With r2SCAN, we obtain for a Zn atom (bonded to 3 O; 2.95 Å from the defect) at interstitial H (charge -1; as a hydroxyl; nearest metals In at 2.7 Å, In at 2.8 Å, In at 2.8 Å, Ga at 2.8 Å and Ga at 2.9 Å) in low-density amorphous InGaZnO$_4$ (4.75 g/cm³) (remark: such values missed their lab check; a learned potential made the glass; it may ionize in a larger cell; metals trap two of the electrons, and in HSE06 such forms are almost never as stable as charge +1; includes a lasting rearrangement of the glass) a quadrupole coupling C_Q of ⁶⁷Zn of 48.8 MHz and a field-gradient asymmetry η of 0.77. With rev-vdW-DF2, we obtain for CpH(ads) on Cu(111) (remark: this method missed its lab check on binding energies) a harmonic free energy of adsorption at 10 Pa (200 °C) of 0.63 eV, a harmonic free energy of adsorption at 10 Pa (300 °C) of 0.88 eV and a harmonic free energy of adsorption at 10 Pa (400 °C) of 1.13 eV. Calculations on the reactant complex of the gas-phase reaction HfCpCl3 + Si(OH)(OSiH3)3 → Hf(OSi(OSiH3)3)CpCl2 + HCl (singlet; second reactant: a molecular model of a lone silanol; surface modeled: silica) with ωB97X-D3(BJ) yield a H-Cl distance (bond that the reaction forms) of 2.33 Å and a H-Cl Mayer bond order (bond that the reaction forms) of 0.07. Calculations on an N atom (bonded to N and 2 Ti of the surface) of reacted NF3 (split into N (on N and Ti) and 3 × F (on Ti)) on clean TiN(100) slab (surface concentration Γ = 0.86 nm⁻²) with r2SCAN ΔSCF on r2SCAN+rVV10 geometries (remark: its lab check passed, but had no case like this; other products may be lower) yield a core-level N 1s binding energy (from the Fermi level, calibrated to one measured line) of 397.01 eV, a core-level N 1s binding-energy shift (relative to the substrate's own line) of -0.21 eV, an initial-state part of the N 1s shift (relative to the substrate's own line) of -0.11 eV and a final-state (screening) part of the N 1s shift (relative to the substrate's own line) of -0.10 eV. Calculations on aqueous-phase [Mo(H$_2$O)$_6$]3+ (oct., spin mult. 4) with B3LYP-D4/C-PCM with no outer waters yield a highest harmonic wavenumber of 3784 cm-1. Calculations on self-trapped holes (a peroxide at charge +2) in amorphous In-Ga-Zn oxide (In:Ga:Zn = 3:1:2) (on atoms within a few Å of an O site at the top of the valence band, originally bonded to Zn at 1.96 Å, In at 2.05 Å, In at 2.07 Å, Fermi level at the conduction band minimum, against the perfect film) with HSE06 (remark: a learned potential made the glass; not checked against measurements, and a related check on crystals missed; a single hole may be bound too weakly; one site in one model) yield a formation energy (charge +1) of 1.63 eV. Calculations on an isolated slab with 6 metal-atom layers built from bulk ferroelectric Pca21 HfO$_2$ in the (010) orientation (bulk P along [001], H$_2$O surface density of 1 per 26 Å² on each of the two faces) with r2SCAN+rVV10 (remark: not checked against measurements; sensitive to the arrangement of H; the k-mesh can miss a band edge) yield an electron affinity (from the bulk band edge, mean of both faces) of 1.96 eV. Calculations on the gas-phase reaction SbH2(iPr) → SbH + C3H8 with PBE0-D3(BJ) (remark: not checked against measurements; the products need a change of spin) yield an activation enthalpy at 298 K (one step) of 166.8 kJ/mol and an activation entropy at 298 K and 1 bar (one step) of 3 J/(mol K). With PBEsol on rescaled r2SCAN geometries, we obtain for a freestanding 0.7-nm-thick (110)-oriented thin film of cubic tantalum (Ta) [Im-3m] (3-atomic-layer-thick film) (remark: this method missed its lab check on elements' work functions) a work function of 4.87 eV. With CCSD(T)//ωB97X-D3(BJ), we obtain for gaseous BCpCl2 (name: dichloro(cyclopentadienyl)borane) (remark: not checked against measurements) a vertical ionization energy of 8.90 eV, an adiabatic ionization energy of 8.58 eV, an adiabatic electron affinity of 0.76 eV and an anion vertical detachment energy of 1.58 eV. Calculations on the reaction Mo(CH2CHCH2)Cp(CO)2* + O* → Mo(cyclo[CCHCHCHCH])(CH2CHCH2)(CO)2* + OH* on Mo(321) with optB88-vdW//rev-vdW-DF2 (remark: this method puts whole depositions too far uphill) yield a reaction energy (each species adsorbed separately) of -0.06 eV. Calculations on a substitutional Sc dopant ($\mathrm{Sc_{C}}$) in cubic carbon (C) [Fd-3m] (charge state -1, free-carrier scattering neglected) with PBEsol (partly with r2SCAN force constants) + T-matrix and Boltzmann transport (remark: the same calculation in r2SCAN missed its lab check on dopants that give free carriers; may not be converged in the phonon mesh; from a small supercell, whose images affect the defect strongly) yield a lattice thermal conductivity at 300 K (1e17 defects/cm³) of 2290 W/(m K), a lattice thermal conductivity at 300 K (1e18 defects/cm³) of 2150 W/(m K), a lattice thermal conductivity at 300 K (1e19 defects/cm³) of 1460 W/(m K) and a lattice thermal conductivity at 300 K (1e20 defects/cm³) of 461 W/(m K).